When PdPt2As2 (space group R-3m) (lattice parameters set to PdPt2Sb2 values) is calculated with TPSS, the average DOS within approximately ±0.2 eV of the Fermi level is 0.447 states/eV per atom.
We ran DFT-HSE06 on Al3B4N7 (space group R3m) (P = 2.5 GPa) and found that its theoretical lowest direct band-gap energy E_dir is 5.458 eV.
We ran BEEF-vdW on LaNi3Zn2 (space group P6/mmm) and found that its average DOS within approximately ±0.2 eV of the Fermi level is 0.545 states/eV per atom.
We ran LAK on Li2PbGeS3Se (space group Cm) ((010) plane strained biaxially by -1%) and found that its theoretical lowest direct band-gap energy E_dir is 2.864 eV.
When HfReSi (space group P-62m) is calculated with BEEF-vdW, the average volume per atom is 15.9 Å³ per atom.
We ran RPA@r2SCAN on HfTeF2 (space group R3m) and found that its formation energy per atom is -2.50 eV atom⁻¹.
When Zr3Ru6SnGe2 (space group Immm) is calculated with DFT-r2SCAN (remark: doubtful: the gap is so narrow that the bands may be crossed or inverted), the theoretical band gap is 0.06 eV.
When BaSn2Te3 (space group P-3m1) is calculated with MACE-MPA-0 (machine-learned potential) (remark: without LO-TO splitting), the highest optical phonon frequency at Γ is 130 cm-1.